Simulation summary

crystal	theory	interface energy E_int [J/m2]
3C-SiC(100) covered by ZrOs	r2SCAN	1.65